{"formula": "rock-salt MgO", "case": "Mg-site vacancy, charge -1, spin 1/2, about C4v symmetry, nucleus: Mg with 6 O at 2.02 to 2.15 Å, 2.15 Å from the atom with the most spin, mean of 4 alike", "xc": "HSE06", "remark": "HSE06, which gave the structure, may spread the hole too far; the isotropic part lacks core polarization", "²⁵Mg A-tensor eigenvalue closest to zero [MHz]": 1.69, "intermediate-magnitude principal value of the ²⁵Mg hyperfine tensor [MHz]": 2.35, "²⁵Mg principal hyperfine coupling constant of largest magnitude [MHz]": 2.39}
{"formula": "beta-Si3N4", "sg": "P63/m", "case": "Mg on Si's site next to O on N's site, charge +1, spin 1, on the N site with 3 Si at a mean 1.74 Å, about C1 symmetry, nucleus: Mg with 3 N at 1.90 to 2.01 Å and 1 O at 1.94 Å, part of the defect, 1.97 Å from the atom with the most spin", "xc": "HSE06", "remark": "the isotropic part lacks core polarization", "²⁵Mg A-tensor eigenvalue closest to zero [MHz]": 3.11, "intermediate-magnitude principal value of the ²⁵Mg hyperfine tensor [MHz]": 3.26, "²⁵Mg principal hyperfine coupling constant of largest magnitude [MHz]": 3.40}
{"formula": "4H-SiC", "sg": "P63mc", "case": "Mg on Si's site next to interstitial H, 4H polytype, charge +1, spin 1, on the quasi-cubic site of Si, about Cs symmetry, nucleus: Mg with 4 C at 2.10 to 2.16 Å, part of the defect, 2.13 Å from the atom with the most spin", "xc": "HSE06", "remark": "the isotropic part lacks core polarization", "²⁵Mg A-tensor eigenvalue closest to zero [MHz]": 10.9, "intermediate-magnitude principal value of the ²⁵Mg hyperfine tensor [MHz]": 11.4, "²⁵Mg principal hyperfine coupling constant of largest magnitude [MHz]": 16.1}
{"formula": "tetragonal SrTiO3", "case": "substitutional Mg on the Ti site, charge -1, spin 1/2, about C1 symmetry, nucleus: Mg with 6 O at 2.02 to 2.10 Å, part of the defect, 2.1 Å from the atom with the most spin", "xc": "HSE06", "remark": "this charge is never the stable one; some of the distortion may be the host's own; the isotropic part lacks core polarization", "²⁵Mg A-tensor eigenvalue closest to zero [MHz]": -0.19, "intermediate-magnitude principal value of the ²⁵Mg hyperfine tensor [MHz]": 1.13, "²⁵Mg principal hyperfine coupling constant of largest magnitude [MHz]": 1.15}
{"formula": "alpha-Al2O3", "sg": "R-3c", "case": "H–Mg defect pair (H_{i}–Mg_{Al}), charge +1, spin 1/2, about C1 symmetry, nucleus: Mg with 6 O at 1.89 to 2.22 Å, part of the defect, 3.34 Å from the atom with the most spin", "xc": "HSE06", "remark": "this charge is never the stable one; the isotropic part lacks core polarization", "²⁵Mg A-tensor eigenvalue closest to zero [MHz]": 0.16, "intermediate-magnitude principal value of the ²⁵Mg hyperfine tensor [MHz]": -0.17, "²⁵Mg principal hyperfine coupling constant of largest magnitude [MHz]": 0.17}
{"formula": "InGaZnO4", "sg": "P2/m", "case": "Zn–Mg defect pair (Zn_{Ga}–Mg_{Zn}), Ga and Zn ordered in rows, charge 0, spin 1/2, about C1 symmetry, nucleus: Mg with 5 O at 1.96 to 2.10 Å, part of the defect, 2.04 Å from the atom with the most spin", "xc": "HSE06", "remark": "the isotropic part lacks core polarization", "²⁵Mg A-tensor eigenvalue closest to zero [MHz]": 2.28, "intermediate-magnitude principal value of the ²⁵Mg hyperfine tensor [MHz]": 3.03, "²⁵Mg principal hyperfine coupling constant of largest magnitude [MHz]": 3.05}
{"formula": "quartz (SiO2)", "sg": "P3_221", "case": "Mg–B defect pair (Mg_{Si}–B_{Si}), charge 0, spin 1/2, about C1 symmetry, nucleus: Mg with 4 O at 1.82 to 2.25 Å, part of the defect, 2.12 Å from the atom with the most spin", "xc": "HSE06", "remark": "the isotropic part lacks core polarization", "²⁵Mg A-tensor eigenvalue closest to zero [MHz]": 1.29, "intermediate-magnitude principal value of the ²⁵Mg hyperfine tensor [MHz]": 2.01, "²⁵Mg principal hyperfine coupling constant of largest magnitude [MHz]": 2.06}